| formula | symmetry | case | method | remark | result |
|---|---|---|---|---|---|
| SbAsN2O2 | P1 | - | r2SCAN+D4 | doubtful: it includes the strain energy of another functional's geometry | energy of mixing from SbNO and AsNO in the Cc structure -9.825 meV/atom |
| WMoGa | I4mm | constrained to the TaMoGa lattice | HSE12s+SOC | - | density of states within about 0.2 eV of the Fermi level 0.657 states/eV per atom; mean Fermi velocity 4.633 10⁵ m/s |